Simulation summary

## SrPb<sub>3</sub>O<sub>4</sub> (Cmmm)
HSE06 results
highest zone-centre vibration of the computed cell: 408.0 cm⁻¹

## Ga<sub>8</sub>TeSe<sub>7</sub> (P3m1), +0.75% uniaxial strain along [11-20]
r2SCAN+D3(BJ) results
remark: without LO-TO splitting
highest zone-center phonon frequency: 306 cm-1

## RbKAgAs (P21/m)
DD-RSH-CAM results
calculated band gap: 2.0 eV

## Cu<sub>2</sub>ScLaO<sub>2</sub>Te<sub>2</sub> (P4mm)
PBEsol results
formation energy: -1.8 eV/atom

## Mg2Sc2Ag3 (R-3m)
PBEsol results
elastic constant C33: 100.3 GPa
elastic constant C44: 21.29 GPa
Poisson's ratio (Hill average): 0.329
longitudinal speed of sound in a polycrystal: 4.264 km/s
transverse speed of sound in a polycrystal: 2.151 km/s
elastic Debye temperature: 264.3 K

## Ir<sub>2</sub>SbAsSe<sub>2</sub> (P2<sub>1</sub>), -2.25% uniaxial strain along [001]
r²SCAN results
remark: without LO-TO splitting
highest zone-center phonon frequency: 269 cm-1

## magnesium monosulfide (P6<sub>3</sub>mc)
GW (G0W0 from HSE06) results
calculated band gap: 5.6 eV

## Si<sub>2</sub>ZrTiO<sub>8</sub> (Cmm2)
HSE06 results
calculated smallest direct gap: 3.672 eV

## SnAg<sub>2</sub>STe<sub>2</sub> (Cmc2<sub>1</sub>)
HISS results
volume: 30 Å³/atom

## Ti4Si3Ge (C2/m)
optB86b-vdW results
calculated band gap: 0.0 eV

## Sn<sub>2</sub>CdZnP<sub>3</sub>As (P1)
PBEsol results
lowest optical phonon at the zone centre (negative if imaginary): 60.72 cm⁻¹

## AlB<sub>4</sub>N<sub>5</sub> (I-4m2)
r2SCAN50 results
calculated smallest direct gap: 8.141 eV

## elpasolite-type NaK2GaF6 (Fm-3m)
PBEsol results
calculated band gap: 6.1 eV

## V<sub>3</sub>ZrC<sub>2</sub>N<sub>2</sub> (Pmmm)
WC results
density of states within about 0.2 eV of the Fermi level: 0.588 states/eV per atom

## AlB<sub>6</sub>N<sub>4</sub>P<sub>3</sub> (R3m)
AM05 results
calculated band gap: 0.0 eV

## HgP<sub>2</sub> (Pna2<sub>1</sub>), +1.5% uniaxial strain along [001]
optB88-vdW results
volume: 23 Å³/atom